r²SCAN predicts that the 197Au Mössbauer spectrum of NdAuSn (P63mc) has a quadrupole splitting ΔEQ of Au of 0.89 mm/s, an electric field gradient Vzz at Au of 8.42 ×10²¹ V/m² and an asymmetry parameter η of the Au EFG tensor of 0.00. r2SCAN+rVV10 with HSE06 band edges gives Bi2SiO5 (100) deposited on cubic ZnS (100) (remark: this method missed its lab check) a band offset CBM(film) − CBM(substrate) of -1.33 eV. r2SCAN with HSE06 band edges gives Cl on O's site in GeNb2O6 (Cc) (site 4a at 0.06 0.08 0.29, in the growth that favours it most) (remark: further charges may be stable) a formation energy for EF in the middle of the band gap of 0.74 eV. r2SCAN with HSE06 band edges gives Ta on Li's site in Li5TaO5 (C2/m) (site 4i at 0.29 0 0.15) (remark: further charges may be stable) a (2+/0) thermodynamic transition level above the valence band edge of 4.27 eV and a (2+/0) thermodynamic transition level below the conduction band edge of 1.10 eV.